orthorhombic TiSi2 (titanium disilicide) [Fddd], W randomly substituted for Ti, concentration 36% on the titanium sublattice, 11.9 per 100 sites overall, frozen ions, orientationally averaged; PBEsol + Kubo-Greenwood; residual electrical resistivity 80.6 μΩ·cm; residual electrical resistivity normalized by defect concentration 6.8 μΩ cm per % of sites
CuAl2 [I4/mcm], randomly placed Hf atoms on Al sites, 2.9 per 100 lattice sites, or 4% of the Al sites, atoms at rest, averaged over directions; LDA + Kubo-Greenwood on PBEsol geometries (remark: many defects may have changed form on relaxing); residual electrical resistivity 28.1 μΩ·cm; residual electrical resistivity normalized by defect concentration 9.8 μΩ cm per % of sites
RhAl [Pm-3m], randomly placed Si atoms on Al sites, 6.1 per 100 lattice sites, or 12% of the Al sites, atoms at rest, averaged over directions; PBEsol + Kubo-Greenwood (remark: the extrapolation to zero broadening is over 20% unsure); residual electrical resistivity 9.4 μΩ·cm; residual electrical resistivity normalized by defect concentration 1.5 μΩ cm per % of sites
cubic Ir (iridium) [Fm-3m], Ti randomly substituted for Ir, concentration of 2.9 per 100 host sites, no thermal vibrations, isotropic average; LDA + Kubo-Greenwood on PBEsol geometries (remark: spin-orbit coupling, which is left out, would probably raise it); residual electrical resistivity 8.4 μΩ·cm; residual electrical resistivity normalized by defect concentration 2.9 μΩ cm per % of sites
Al3Sc [Pm-3m], randomly placed Mg atoms on Al sites, 2.9 per 100 lattice sites, or 4% of the Al sites, atoms at rest, averaged over directions; LDA + Kubo-Greenwood on PBEsol geometries (remark: the extrapolation to zero broadening is over 20% unsure); residual electrical resistivity 4.0 μΩ·cm; residual electrical resistivity normalized by defect concentration 1.4 μΩ cm per % of sites
Nb [Im-3m], randomly placed interstitial C atoms, 6.0 per 100 lattice sites, atoms at rest, averaged over directions; PBEsol + Kubo-Greenwood (remark: not checked against measurements); residual electrical resistivity 28.2 μΩ·cm; residual electrical resistivity normalized by defect concentration 4.7 μΩ cm per % of sites
Ta [Im-3m], randomly placed Ge atoms on Ta sites, 3.0 per 100 lattice sites, atoms at rest, averaged over directions; PBEsol + Kubo-Greenwood; residual electrical resistivity 16.9 μΩ·cm; residual electrical resistivity normalized by defect concentration 5.6 μΩ cm per % of sites
tetragonal MoSi2 (molybdenum disilicide) [I4/mmm], antisite mixing between the sublattices, chemical long-range order 0.76 (1 ordered, 0 random), started with aligned moments, no lattice vibrations, averaged over all directions, both spin channels combined as parallel resistors; PBEsol + Kubo-Greenwood (remark: not checked against measurements; the true value may be far higher, owing to localization; the host has few or slow carriers, so it may be off severalfold; run without spin, though such a defect may be magnetic; relaxed without spin); residual electrical resistivity 399 μΩ·cm
NiSi [Pnma], randomly placed Co atoms on Ni sites, 3.1 per 100 lattice sites, or 6% of the Ni sites, atoms at rest, averaged over directions; r2SCAN + Kubo-Greenwood on PBEsol geometries (remark: the extrapolation to zero broadening is over 20% unsure); residual electrical resistivity 7.0 μΩ·cm; residual electrical resistivity normalized by defect concentration 2.2 μΩ cm per % of sites
cubic ScAl2 [Fd-3m], antisite mixing between the sublattices, direction-averaged, atomic motion neglected, long-range order 0.01, ordered limit 1, random limit 0; LDA + Kubo-Greenwood on PBEsol geometries (remark: not checked against measurements; the lattice partly rebuilt itself on relaxing; a cell changed shape, which a film might not allow); residual electrical resistivity 136 μΩ·cm
cubic NiAl (nickel monoaluminide) [Pm-3m], Ar randomly substituted for Al, concentration 6% on the aluminum sublattice, 2.8 per 100 sites overall, frozen ions, orientationally averaged; PBEsol + Kubo-Greenwood (remark: many defects may have changed form on relaxing); residual electrical resistivity 31.0 μΩ·cm; residual electrical resistivity normalized by defect concentration 11 μΩ cm per % of sites
cubic Al (aluminum) [Fm-3m], Zn randomly substituted for Al, concentration of 5.8 per 100 host sites, no thermal vibrations, isotropic average; PBEsol + Kubo-Greenwood (remark: the extrapolation to zero broadening is over 20% unsure); residual electrical resistivity 1.2 μΩ·cm; residual electrical resistivity normalized by defect concentration 0.21 μΩ cm per % of sites